Calculated properties

Crystal  Symmetry  System  Theory  Remark  Result
Ni at the [11̄0] Σ11 (332) symmetric tilt grain boundary in bcc Mo  -  energetically preferred interstitial position, 0.93 nm² of boundary area per solute atom  r2SCAN  this method missed its lab check  segregation energy from substitutional solution in bulk molybdenum (negative when the solute is bound) -0.69 eV
bare β-Ga2O3(010)  -  etch step CHF3(g) → CF2 (near the surface, with no covalent bond to it) + F (on 2 Ga) + H (on 1 O) (CHF3 breaking its C-F bond), 1.37 nm² cell  RPBE//r²SCAN+rVV10  not checked against measurements; other bonds change too; the surface is metastable, as it has a lower form  ΔE‡ relative to the adsorbed reactants 0.83 eV; saddle-point energy relative to the separated-reactant asymptote 0.84 eV; backward barrier 0.38 eV
hexagonal La₂O₃  P3̄m1  defect pair of a Sr atom occupying a La lattice site and an Al atom occupying a La lattice site, charge -1, atom: O with 1 Al at 1.79 Å, 2 La at 2.49 to 2.50 Å and 1 Sr at 2.79 Å, 1.8 Å from the defect  r2SCAN  -  ground-state q_Bader(O) -1.54 e; Bader charge difference Δq of O (defective minus pristine crystal) -0.18 e
H_i near the a-SiO₂/1L-MoS₂ interface  -  monolayer MoS₂, 0.4 Å from interface 1, O CN = 1 at q = +1, H CN = 1 at q = -1  r²SCAN+rVV10  one site in one model; includes a wider rearrangement of the stack; the defect moves or rebonds away from this site; its depth differs with its charge; the same calculation in HSE06 missed its lab check  disproportionation energy U_eff for 2 D^q → D^(q+1) + D^(q−1), q = 0 -0.52 eV
glassy In₂O₃  -  In atom (bonded to 5 O; 3.57 Å from the defect) at two interstitial H from a split H2 (charge 0; as one H on metal and a hydroxyl; the metals nearest to either H are In at 1.7 Å, In at 2.7 Å, In at 2.8 Å, In at 2.9 Å and In at 3.2 Å)  HSE06 on r²SCAN geometries  such values missed their lab check, which had only other elements; a learned potential made the glass; includes a lasting rearrangement of the glass  ¹¹⁵In NMR quadrupolar coupling parameter C_Q 208 MHz
hexagonal Cu₉Mg₂Y  P6₃/mmc  r2SCAN-optimized geometry  r²SCAN + Boltzmann transport with a constant relaxation time  this method missed its lab check on Hall coefficients for a constant mean free path; so anisotropic that a polycrystal's value can lie far from the mean  ordinary Hall coefficient R_0 at 295 K in a weak field parallel to a (negative for electron-like carriers) 2.54 ×10⁻¹⁰ m³/C; ordinary Hall coefficient R_0 in the low-field limit (T = 295 K, H ∥ c, negative for electrons) -1.68 ×10⁻¹⁰ m³/C; ordinary Hall effect (OHE) coefficient averaged over orientations at 295 K (weak field, negative for electrons) 1.14 ×10⁻¹⁰ m³/C
the gas-phase abstraction Nb(CH3)3Cl2 + CH3 → Nb(CH2)(CH3)2Cl2 + CH4  -  -  transition-state theory with Eckart tunneling on r²SCAN-D4//ωB97X-D3(BJ)  not checked against measurements  log₁₀ of the second-order rate constant (cm³ molecule⁻¹ s⁻¹) in the infinite-pressure limit at 100 °C -14.6; log₁₀ of the second-order rate constant (cm³ molecule⁻¹ s⁻¹) in the infinite-pressure limit at 200 °C -14.2; log₁₀ of the second-order rate constant (cm³ molecule⁻¹ s⁻¹) in the infinite-pressure limit at 300 °C -13.9; log₁₀ of the second-order rate constant (cm³ molecule⁻¹ s⁻¹) in the infinite-pressure limit at 400 °C -13.7
orthorhombic Mo₂C  Pbcn  Mn in solid solution, element-rich limits at μ_i = μ_i(pure element) or where a vacancy formation energy reaches zero, other compounds neglected  PBEsol on r²SCAN geometries  not checked against measurements; this route is in doubt  equilibrium E_a for interstitial diffusion from the ground-state site, Mo-rich 4.19 eV; equilibrium E_a for interstitial diffusion from the ground-state site, C-rich 4.49 eV